crystal; symmetry; case; theory; remark; result
TiVO₄; Pmn2₁, no. 31; on the lattice of VWO4; hybrid DFT (HSE06); -; magnetic moment 0.17 μB/atom
Ca4Ni4Si3Ge; R3; +1.5% biaxial strain in the (0001) plane; DFT (r2SCAN); -; calculated band gap 0.00 eV
BaIrO2; Cmcm; -1% biaxial strain in the (010) plane; DFT-PBEsol; -; "density of states within about 0.2 eV of the Fermi level 0.382 states/eV per atom; energy relative to the unstrained cell 2.077 meV/atom; mean in-plane stress, positive in tension -1.857 GPa"
SrMnP; P4/nmm; -; DFT (LDA); -; "density of states within about 0.2 eV of the Fermi level 0.788 states/eV per atom; spin polarisation near the Fermi level -43.73 %; largest spin moment on one atom 1.293 μB; magnetocrystalline anisotropy (positive for an easy axis) 0.092 meV/atom; magnetocrystalline anisotropy per volume (positive for an easy axis) 0.712 MJ/m³; orbital moment of the most magnetic element 0.026 μB"
Cu₂CdSiTe₄; C2, no. 5; -; DFT-PBEsol; -; "onset of strong absorption (10 per μm) 1.179 eV; reflectance at 589 nm 37.21 %; refractive index at 589 nm 3.846; extinction coefficient at 589 nm 1.007; refractive index at 193 nm 1.451; extinction coefficient at 193 nm 2.257"
Hf₈Si; I4/mmm, no. 139; -; DFT (r2SCAN); -; formation energy -0.09 eV/atom
CaMgSn₂P₄; I4̄, no. 82; -; DFT (r2SCAN); -; formation energy -0.46 eV/atom
Sc8AsP3Sb4; I4/mmm; -; BEEF-vdW; doubtful: it includes the strain energy of another functional's geometry; formation energy -1.06 eV/atom